According to LAK with a full core hole on r2SCAN geometries, an O atom (of a hydroxyl; neighbours Ga at 1.85 Å (which has 4 O), In at 2.11 Å (6 O); H at 1.003 Å; 1.0 Å from the defect) at interstitial H (charge +1; as a hydroxyl; nearest metals Ga at 2.5 Å, Ga at 2.5 Å, In at 2.6 Å, Ga at 2.9 Å and Ga at 3.3 Å) in amorphous In-Ga-Zn oxide (In:Ga:Zn = 1:2:1) (remark: such values missed their lab check; a learned potential made the glass) has a shift in the O K-edge absorption threshold with respect to the same atom without the defect of 2.54 eV and a centre-of-gravity shift of the O K-edge absorption spectrum with respect to the same atom in the defect-free cell of 1.62 eV.
At the harmonic transition-state theory on RPBE//rev-vdW-DF2 level, the surface step C₂H₅* + O* → C₂H₄* + OH* on the (111) face of rhodium shows a log10 of the site-normalized forward rate constant in s⁻¹ at unit coverages, 200 °C of 0.5, a log10 of the site-normalized forward rate constant in s⁻¹ at unit coverages, 300 °C of 2.6, a log10 of the site-normalized forward rate constant in s⁻¹ at unit coverages, 400 °C of 4.0 and a log10 of the reverse rate constant in s⁻¹ at 300 °C, per site at unit coverages of 3.3.
According to r2SCAN + transition-state theory with r2SCAN vibrations, the point defect Alᵢ in Al₅Mo (R-3c) (remark: this method missed its lab check on diffusion in compounds) has a lg D of the defect itself, ⊥ c, 300 °C, D in cm² s⁻¹ of -4.5.
According to ωB97M-V//ωB97X-D3(BJ), the gas-phase dissociative electron attachment e⁻ + GaCl2(StBu) → GaCl(StBu) + Cl⁻ (remark: not checked against measurements) has a thermochemical threshold at 0 K of 0.63 eV.
According to B2GP-PLYP-D3(BJ)//ωB97X-D3(BJ), the gas-phase dissociative ionization e⁻ + AlH2Me → AlH2 + CH3⁺ + 2 e⁻ (remark: not checked against measurements) has a thermochemical threshold at 0 K of 13.20 eV.
According to HSE06, one added water molecule (whole or as two hydroxyls) in amorphous In-Zn oxide (In:Zn = 1:5) (at a site beside a void where it rests at charge 0 as two hydroxyls, with O bonded to Zn at 1.97 Å, Zn at 2.07 Å, Zn at 2.10 Å, and O bonded to Zn at 1.94 Å, Zn at 2.01 Å, In at 2.21 Å, Fermi level at the conduction band minimum, against water vapour) (remark: a learned potential made the glass; not checked against measurements, and a related check on crystals missed; without dispersion; one site in one model) has an E^f (q = 0) of -1.16 eV.
At the HSE06//r2SCAN+rVV10 level, a single Mn adatom on bare GaN(10-10) (remark: the same calculation in r2SCAN+rVV10 missed its lab check on barriers) shows an adatom migration barrier for hopping in the second most favourable direction of 1.359 eV.
At the PBE0-D3(BJ) level, gaseous CaI2 shows a Ca-L bond length (L bound through I) of 2.820 Å, a partial charge on the central Ca from IAO population analysis of 1.72 e and a Q_Bader of the central Ca of 1.57 e.
At the r2SCAN+rVV10 level, wurtzite Al0.67Sc0.33N with Si on 18.8% of the cation sites and compensating vacancies on 6.25% of the cation sites (stress-free, one quasi-random Al20Sc16Si9N48 cell, single domain) (remark: not checked against measurements) shows a C11 of 291 GPa, a C12 of 145 GPa, a C13 of 119 GPa, a C33 of 195 GPa and a C44 of 102 GPa.
At the LDA level, brookite TiO2 with 2 Ga for Ti and 1 O vacancy in 8 formula units (lowest arrangement found, stress-free) (remark: the same calculation in r2SCAN+rVV10 missed its lab check; these methods wrongly put other TiO2 phases below rutile; the brookite cell's phonons weren't tested) shows a total energy with respect to the rutile phase of -26.0 meV per formula unit.
At the PBEsol on HSE06 geometries level, O on C's site next to a vacancy of Si in 3C-SiC (F-43m) (3C polytype, charge +1, spin 3/2, about C3v symmetry) (remark: a state with opposed spins is lower; not HSE06's ground state) shows a total spin population on the C atoms of 2.74 electrons, a total spin population on the O atoms of 0.03 electrons and a total spin population on the Si atoms of 0.23 electrons.
At the r2SCAN+rVV10 level, the reaction O-H* + HfCp(OMe)3 → O-Hf(C5H5)(OMe)2* + MeOH (HfCp(OMe)3 = (cyclopentadienyl)trimethoxohafnium) at a full inhibitor layer of bis(dimethylamino)dimethylsilane (bound by SiMe2(NMe2)2 + H* → SiC4H12N* + C2H7N; 2.1 per nm²), less one molecule per cell, on amorphous SiO₂ with 4.1 OH/nm² (surface cell area 1.45 nm²) (remark: one patch of a glass that a learned potential made; the reference layer relaxed to a lower form; the slab has a lower form) shows a reacting H-O distance at the transition state (shorter of two) of 1.15 Å, a longer active H-O distance in the transition state of 1.26 Å, a reacting Hf-O distance at the transition state (shorter of two) of 2.12 Å and a longer active Hf-O distance in the transition state of 2.33 Å.
According to PBEsol on r2SCAN+rVV10 geometries, a substrate-free HfO₂ film 6 cation layers thick, cut parallel to the (001) plane of the monoclinic P21/c crystal (2×1 cell, bare, doped with 1 Al for Hf and 1 interstitial H per 53 Å² cell, dopants in the second cation layer) (remark: not checked against measurements) has a solution energy E_sol of Al from corundum and H₂O, with release of monoclinic HfO₂ of 0.494 eV per Al and a doping-induced change in the vacuum level difference (dopant-side surface minus opposite surface) of -0.25 eV.
At the ωB97X-D3(BJ) level, gaseous SnF⁺ (singlet, cation of: tin monofluoride) shows a d(Sn–F) of 1.874 Å.
At the r2SCAN with semicore states level, an O atom (bonded to 1 In and 3 Zn at 1.87 to 2.18 Å) in non-crystalline InGaZnO₄ (undefected host, quenched structure no. 4) (remark: such values missed their lab check; a learned potential made the glass; the sign means little, as η is near 1) shows an electric quadrupole coupling constant C_Q of the O-17 nucleus of -2.34 MHz.
At the HSE06 level, interstitial H near the interfaces of the Si(001)/SiO₂/Hf₀.₅Zr₀.₅O₂ stack (1.6 Å inside amorphous SiO₂ from interface 1 between SiO₂ and the upper (001) surface of Si, coordinated by 1 Si (q = +1) or 1 Si (q = -1)) (remark: one site in one model) shows a total spin moment in charge state +1 of 0.00 μ_B, a H–Si bond length, the shortest bond of the H atom, in charge state +1 of 1.474 Å and an intrinsic atomic orbital charge, H atom, q = +1 of -0.14 e.